compound, system, functional, remark, result
a-GaZnO (Ga:Zn = 1:2), "O atom (bonded to 4 Zn; 2.72 Å from the defect) at an O vacancy holding one H (charge +1; as H on metal; the missing O was bonded to 4 Zn; nearest metals Zn at 1.7 Å, Zn at 1.9 Å, Zn at 2.1 Å, Zn at 2.4 Å and Zn at 3.4 Å)", r²SCAN, such values missed their lab check; a learned potential made the glass, quadrupole coupling C_Q of ¹⁷O 3.55 MHz; field-gradient asymmetry η 0.25
amorphous In-Ga-Zn oxide (In:Ga:Zn = 5:1:6), "O atom (bonded to 2 In and 2 Zn; 2.89 Å from the defect) at interstitial H (charge +1; as a hydroxyl; nearest metals Zn at 2.4 Å, Zn at 2.4 Å, In at 2.6 Å, Ga at 2.7 Å and In at 2.9 Å)", LAK on r²SCAN geometries, such values missed their lab check; a learned potential made the glass, quadrupole coupling C_Q of ¹⁷O 2.97 MHz
a-InGaO (In:Ga = 1:2), "O atom (neighbours Ga at 1.88 Å (which has 4 O), Ga at 2.01 Å (5 O), In at 2.16 Å (5 O), In at 2.45 Å (5 O); 1.63 Å from the defect) at an O vacancy (charge +2; the missing O was bonded to 2 In and 1 Ga; nearest metals In at 2.1 Å, Ga at 2.2 Å, In at 2.5 Å, In at 2.9 Å and In at 3.1 Å)", LAK on r²SCAN geometries, such values missed their lab check; a learned potential made the glass; includes a lasting rearrangement of the glass, quadrupole coupling C_Q of ¹⁷O 2.59 MHz; field-gradient asymmetry η 0.18
amorphous In-Ga-Zn oxide (In:Ga:Zn = 5:1:3), "O atom (bonded to 1 In and 3 Zn; to 1 In and 2 Zn without the defect; 2.21 Å from the defect) at an O vacancy (charge +2; the missing O was bonded to 2 In and 2 Zn; nearest metals In at 2.1 Å, Zn at 2.4 Å, In at 2.5 Å, Zn at 2.7 Å and Zn at 2.9 Å)", r²SCAN, such values missed their lab check; a learned potential made the glass; includes a lasting rearrangement of the glass, quadrupole coupling C_Q of ¹⁷O -1.44 MHz; field-gradient asymmetry η 0.57